Calculated properties

crystal; case; method; new O-H bond length in the product [Å]
OH-terminated α-quartz SiO2(0001) (geminal silanols, 9.7 OH/nm²); "etch step (*O)SiF3 + H2(g) → *OH + SiHF3(g) (H2 breaking the last Si-O back bond; once the site has reacted with 1 HF), 1.44 nm² cell"; r²SCAN+rVV10; 0.98